r2SCAN+rVV10 predicts that one Zr atom on free-standing monolayer 1H-MoTe2 with two Te vacancies, one in each face and as close as they can be (at the transition state for passing through) has a sheet distortion energy (E_dist) of 2.50 eV.
r2SCAN+rVV10 gives one Pb atom on free-standing monolayer 1T-ZrS2 with one S vacancy in the upper face (at the transition state for passing through) a sheet distortion energy (E_dist) of 4.28 eV.